Simulation summary

MgZn₄STe₄ (space group I-4m2) was studied in PBEsol (remark: doubtful), where its static k value equals 10.8.

Within r²SCAN+D4, Li6UO6 (space group R-3m) (+3% biaxial strain in the (0001) plane, other dimensions held) is found to have a static k value of 7.2.

double perovskite Ba₂MgUO₆ was studied in PBEsol, where its static k value equals 21.5.

AgF2H (space group R-3m) (at 4 GPa) was studied in PBEsol, where its static k value equals 9.3.

Within PBEsol, Ca₄PdO₆ (calcium palladium oxide) (space group R-3c) is found to have a static k value of 17.0.

Within PBEsol, HfSn₃O₈ (hafnium tin oxide) (space group Cmmm) ((100) biaxial strain, ε = -2.25%) is found to have a static k value of 14.1.

Na₂CrO₄ (sodium chromate) (space group R-3) ((0001) biaxial strain, ε = -0.5%) was studied in r2SCAN, where its static k value equals 5.7.

SrGeF6 (space group R-3m) was studied in SOGGA, where its static k value equals 11.3.

Within PBEsol, Zn2SSe (space group R3m) is found to have a static k value of 9.7.

Measurements on AlAs (zincblende, F-43m) find a static permittivity of 10.1 (300 K). wurtzite AlAs (space group P63mc) was studied in PBEsol, where its static k value equals 11.5.

Within PBEsol, Ca₃Ag₃SbP₂ (space group P-6) (remark: doubtful) is found to have a static k value of 33.1.

Cs2InH5 (space group P4/mmm) was studied in PBEsol, where its static k value equals 14.4.

Ca3SO6 (space group R-3) was studied in PBEsol, where its static k value equals 15.6.

BaBiPO₆ (space group P312) was studied in PBEsol, where its static k value equals 13.1.

Ca₂OF₂ (space group P-3m1) was studied in r2SCAN, where its static k value equals 10.4.

KSbF₆ (potassium hexafluoroantimonate) (space group Fm-3m) (uniaxial [001] strain of +1.5%, laterally clamped) was studied in PBEsol, where its static k value equals 3.3.

Sc₂GeO₅ (space group C2/c) was studied in PBEsol, where its static k value equals 12.2.

RbMgSb (rubidium magnesium antimonide) (space group P4/nmm) was studied in PBEsol (remark: doubtful), where its static k value equals 12.5.

Measurements on TiO2 (rutile, P42/mnm) find a static permittivity of 173 (single crystal, along the principal crystal axis). Within PBEsol, TiO₂ (titanium dioxide) (space group P6₃/mmc) is found to have a static k value of 7.0.

KInI3 (space group R3) was studied in PBEsol (remark: doubtful), where its static k value equals 16.9.

Within r2SCAN, H₈NC₃Cl (space group P2₁/c) (-1.2% uniaxial deformation along [010]) is found to have a static k value of 4.1.

SrHfTeO₆ (space group P312) was studied in PBEsol, where its static k value equals 10.8.

As measured, unstrained CdS (hexagonal, P63mc) has a static permittivity of 8.9 (single crystal). wurtzite cadmium sulfide ((10-10) biaxial strain, ε = -1%) was studied in PBEsol (remark: doubtful), where its static k value equals 9.5.

Within r²SCAN+D3(BJ), NaLiV2S4 (space group P-3m1) (remark: doubtful) is found to have a static k value of 17.0.